Simulation summary

PET-OMat-S (machine-learned potential) predicts that β-cristobalite SiO$_{2}$ [I-42d] (pressurized to 8 GPa) has a lattice thermal conductivity (κ$_{xx}$ + κ$_{yy}$ + κ$_{zz}$)/3 at 300 K of 36.38 W/(m K), a lattice thermal conductivity perpendicular to the c axis at 300 K of 37.59 W/(m K), a c-axis lattice thermal conductivity at 300 K of 33.98 W/(m K) and a direction-averaged lattice contribution to the thermal conductivity at 300 K with every element isotopically pure of 36.59 W/(m K). In the lab, SiO2 (amorphous, vitreous silica) at ambient pressure shows a thermal conductivity of 1.4 W/(m K) (298 K). In the lab, SiO2 (low quartz, P3121) at ambient pressure shows a thermal conductivity of 10.4 W/(m K) (single crystal, along c, 298 K). In the lab, SiO2 (α-quartz, P3121) at ambient pressure shows a thermal conductivity of 0.0621 W/(cm K), or 6.21 W/(m K) (single crystal, in the basal plane, 300 K).
GGA-PBEsol predicts that zinc-blende CdTe [F-43m] (at 4 GPa) (remark: doubtful) has a lattice thermal conductivity (κ$_{xx}$ + κ$_{yy}$ + κ$_{zz}$)/3 at 300 K of 2.597 W/(m K) and a direction-averaged lattice contribution to the thermal conductivity at 300 K with every element isotopically pure of 2.626 W/(m K). As measured, CdTe (F-43m) at ambient pressure has a thermal conductivity of 0.06 W/(cm K) (300 K).
GGA-PBEsol predicts that CaMg$_{2}$SbAs [P3m1] (1/1 SL) has a lattice thermal conductivity (κ$_{xx}$ + κ$_{yy}$ + κ$_{zz}$)/3 at 300 K of 3.630 W/(m K), a lattice thermal conductivity perpendicular to the c axis at 300 K of 3.755 W/(m K), a c-axis lattice thermal conductivity at 300 K of 3.380 W/(m K) and a direction-averaged lattice contribution to the thermal conductivity at 300 K with every element isotopically pure of 3.658 W/(m K).
PET-MAD-S 1.6 (machine-learned potential) gives ordered CdS$_{0.5}$Se$_{0.5}$ [P-4m2] (uniaxial strain ε = +2% along [001]) a lattice thermal conductivity (κ$_{xx}$ + κ$_{yy}$ + κ$_{zz}$)/3 at 300 K of 9.439 W/(m K), a lattice thermal conductivity perpendicular to the c axis at 300 K of 9.202 W/(m K), a c-axis lattice thermal conductivity at 300 K of 9.912 W/(m K) and a direction-averaged lattice contribution to the thermal conductivity at 300 K with every element isotopically pure of 9.736 W/(m K).